Simulation summary

harmonic transition-state theory on RPBE//rev-vdW-DF2 run on the reaction CH2C(CH2)O* + O* → CH2C(CH)O* + OH* on Ru(10-15) finished: log10 of the forward rate constant in s⁻¹ (200 °C, per site at unit coverages) = -5.0, log10 of the forward rate constant in s⁻¹ (300 °C, per site at unit coverages) = -1.8, log10 of the forward rate constant in s⁻¹ (400 °C, per site at unit coverages) = 0.4, log10 of the backward rate constant in s⁻¹ (300 °C, per site at unit coverages) = 0.5
harmonic transition-state theory on rev-vdW-DF2 run on reaction CH3C(CH2)(CH3)NH2* + O* → CH3C(CH)(CH3)NH2* + OH* on the Mo(110) surface (remark: this method missed its lab check on barriers) finished: log10 of the forward rate constant in s⁻¹ (200 °C, per site at unit coverages) = -0.1, log10 of the forward rate constant in s⁻¹ (300 °C, per site at unit coverages) = 2.2, log10 of the forward rate constant in s⁻¹ (400 °C, per site at unit coverages) = 3.8, log10 of the backward rate constant in s⁻¹ (300 °C, per site at unit coverages) = 6.1